Q: What does RPBE//r²SCAN+rVV10 give for the etch step (*O)3SiF + CH3F(g) → (*O)2SiF2 + *OCH3 (CH3F breaking the Si-O back bond) on amorphous SiO2 with 4.1 F per nm² (at the Si that starts bonded to F at 1.56, O at 1.61, O at 1.62 and O at 1.64 Å, whose 1.61 Å bond breaks, 1.45 nm² cell) (remark: not checked against measurements; one patch of a glass that a learned potential made; one site of one small amorphous model; the surface is metastable, as it has a lower form)?
A: The reactant adsorption energy (negative if bound) is 0.21 eV and the reaction energy at the most favourable site found (product relative to separated reactants) is -1.08 eV.

Task: estimate the r²SCAN+rVV10 result for the etch step (*Si)SiCl3 + H2O(g) → *SiH + SiCl3(OH)(g) (H2O breaking the last Si-Si back bond; once the site has reacted with 2 Cl2) on silicon (100) surface in the 2×1 reconstruction with one chlorine atom at each end of every dimer (simulation cell of 1.18 nm²) (remark: not checked against measurements; includes the strain of a crowded layer).
Answer: reactant adsorption energy (negative if bound) -0.20 eV

Task: estimate the rev-vdW-DF2//r²SCAN+rVV10 result for the reaction SnCl2(g) → SnCl2* (addition to dangling bonds; the Sn atom bridges the two sites) at the two atoms of one dimer (bare Ge and bare Ge) on Ge(001)-(2×1):H surface, apart from the reacting sites (A = 2.56 nm² per surface cell) (remark: not checked against measurements; one of the step's bonds has already formed).
Answer: adsorption energy before reaction (negative if bound) -1.55 eV

Q: What does HSE06-D3(BJ)//r²SCAN+rVV10 give for the etch step (*N)SiCl3 + HF(g) → *NH + SiCl3F(g) (HF breaking the last Si-N back bond; once the site has reacted with 2 HCl) on β-Si3N4(0001) with 6.0 Cl and 6.0 NH per nm² (1.50 nm² cell) (remark: not checked against measurements; includes the strain of a crowded layer)?
A: The reactant adsorption energy (negative if bound) is -0.21 eV, the ΔE (separated reactants → separated products) is -1.34 eV, the energy of the adsorbed products relative to the separated reactants is -1.94 eV and the desorption energy of the gas-phase product is 0.60 eV.

Task: estimate the RPBE//r²SCAN+rVV10 result for the reaction O-H* + VO(OiPr)3 → O-VO(OiPr)2* + iPrOH (first ligand exchange) on hydroxylated m-HfO2(-111) with 2.3 terminal and 2.3 bridging OH groups per nm² (A = 1.31 nm² per surface cell) (remark: not checked against measurements).
Answer: adsorption energy before reaction (negative if bound) 0.66 eV, ΔE_rxn from the separated reactants to the separated products -0.41 eV and reaction energy ΔE, separated reactants → adsorbed products (before desorption) 0.99 eV

Task: estimate the r²SCAN+rVV10 result for the reaction (O)2Al(OiPr)* + H2O → (O)2Al(OH)* + iPrOH (co-reactant's ligand exchange; following O-H* + AlMe2(OiPr) → O-AlMe(OiPr)* + CH4 and then O-H* + O-AlMe(OiPr)* → (O)2Al(OiPr)* + CH4; the grafted Al is bonded to two O and one OH of the surface) on hydroxylated α-Al2O3(0001) surface (15.3 bridging OH nm⁻²) (A = 1.37 nm² per surface cell) (remark: not checked against measurements).
Answer: adsorption energy before reaction (negative if bound) -0.79 eV, ΔE_rxn from the separated reactants to the separated products 0.13 eV, reaction energy ΔE, separated reactants → adsorbed products (before desorption) -0.06 eV and desorption energy of the gaseous product 0.20 eV